First-principles data

Task: estimate the CCSD(T)//ωB97X-D3(BJ) result for the gas-phase dissociative ionization e⁻ + GaBr2 → GaBr⁺ + Br + 2 e⁻ (remark: not checked against measurements).
Answer: thermochemical onset at 0 K 11.10 eV

Q: What does PBE0-D3(BJ) give for the gas-phase reaction GeH3(iBu) → GeH2 + isobutane (remark: not checked against measurements)?
A: The 298 K reaction enthalpy is 138.7 kJ mol⁻¹ and the entropy change of the reaction at 298 K and 1 bar is 142 J/(mol K).

Q: What does LDA give for anatase-phase TiO$_{2}$ in which zirconium replaces 1 of the titanium atoms in 8 formula units (fully relaxed, P$\bar{4}$2m, axes of the ideal anatase cell, a ≤ b) (remark: the same calculation in r2SCAN+rVV10 missed its lab check)?
A: The soft-mode frequency ω$_{s}$ in the a direction is 109 cm⁻¹, the soft-mode frequency along the b axis is 109 cm⁻¹, the soft-mode frequency along the c axis is 309 cm⁻¹, the a-axis soft-mode contribution normalized to the a-axis ionic dielectric constant is 0.18, the ratio of the soft-mode dielectric strength to the ionic permittivity along b is 0.18 and the c-axis soft-mode contribution normalized to the c-axis ionic dielectric constant is 0.42.

Task: estimate the rev-vdW-DF2 result for Ti(N(CH3)2)2(C2H5)Cl adsorbed on Al-terminated γ-TiAl(110).
Answer: length of the C–C bond in the adsorbed state 1.54 Å, d(Ti–H) in the adsorbate 2.08 Å, max. Ti-N bond length (adsorbate) 2.33 Å, max. C-N bond length (adsorbate) 1.48 Å and d(Ti–Cl) in the adsorbate 2.46 Å

Task: estimate the rev-vdW-DF2 result for B–N bond cleavage in adsorbed BN on Ir(111), leaving B* and N* (remark: this method missed its lab check).
Answer: energy barrier for the surface reaction from the adsorbed initial state 1.07 eV

Q: What does r²SCAN+rVV10//rev-vdW-DF2 give for surface-bound MoO(OH) on silicon-terminated Mo$_{3}$Si(110) (remark: the same calculation in rev-vdW-DF2 missed its lab check)?
A: The formation energy referenced to solid Mo and gas-phase H$_{2}$O and H$_{2}$ is -1.34 eV.

Q: What does r²SCAN+rVV10 give for the removal of one surface atom as PCl3(g) on InP(110) surface carrying 16.3 adsorbed chlorine atoms per nm², with no adsorbates beforehand (surface unit cell of 1.47 nm²) (remark: not checked against measurements; a rebuilt layer, which a real surface needn't reach; an upper bound)?
A: The lowest removal energy found among the sites, with any ligands supplied by the surface is 0.78 eV.

Task: estimate the B2GP-PLYP-D3(BJ)//ωB97X-D3(BJ) result for the gas-phase dissociative ionization e⁻ + ZnMe(OMe) → ZnMe + OCH3⁺ (rearranged) + 2 e⁻ (remark: not checked against measurements).
Answer: thermochemical onset at 0 K 10.91 eV

Q: What does rev-vdW-DF2//r²SCAN+rVV10 give for the reaction Hf(NMe2)4 → HfC8H24N4(H)* (in which the surface's O-H bond parts, with what it took from the surface in brackets; Hf(NMe2)4 = tetrakis(dimethylamido)hafnium) at a full inhibitor layer of benzenethiol (bound by PhSH + OH* → C6H5S* + H2O; 4.2 per nm²) on amorphous HfO$_{2}$ with 6.7 OH/nm² (1.19 nm² surface unit cell) (remark: not checked against measurements; an unconfirmed saddle; one patch of a glass that a learned potential made; other bonds change too)?
A: The E$_{TS}$ − E(separated reactants) is 1.86 eV, the barrier height measured from the adsorbed state is 2.55 eV and the E$_{TS}$(inhibited) − E$_{TS}$(uninhibited), each at its best site is 3.73 eV.

Q: What does HSE06+rVV10 on r²SCAN+rVV10 geometries give for single Cr atom on free-standing monolayer 1H-MoSe$_{2}$ with a V_MoSe3 vacancy complex (one Mo and three neighbouring Se, cut from the upper face) (remark: not checked against measurements; leaving the opening costs more)?
A: The through-layer migration barrier for an atom landing on the upper face, relative to its landing site is 0.78 eV and the through-layer migration barrier for an atom landing on the lower face, relative to its landing site is 0.78 eV.

Task: estimate the ωB97X-D3(BJ) result for gaseous La(SiH3)Cl2⁻ (doublet, anion of: dichloro(silyl)lanthanum).
Answer: r(La-Si) 3.089 Å, distance from central La to ligand Cl 2.665 Å, Cl-La-Cl bond angle 118 °, θ$_{min}$(Cl–La–Si) 113 ° and θ$_{max}$(Cl–La–Si) 114 °

Task: estimate the PBEsol on r²SCAN geometries result for $\mathrm{Mo_{i}}$ migration in N$_{3}$Ta$_{4}$ (I4/mmm) (ordered alloy) (remark: not checked against measurements; a lower path may be missing).
Answer: 3D migration barrier 2.74 eV and transition-state solution energy of Mo, highest saddle, vs. elemental bulk Mo 10.89 eV